Compound & Symmetry & System & Functional & Work function [eV] \\
\hline
Ru2NbAl & Fm-3m & (210) surface & r2SCAN+rVV10 & 4.0 \\
Nb2S & P4/nmm & (001) surface & r2SCAN & 4.1 \\
La$_{3}$Si$_{2}$O (111) surface & Cmmm & - & r2SCAN+rVV10 & 2.8 \\
NbIr$_{5}$ (010) surface & Cmmm & - & r2SCAN & 5.0 \\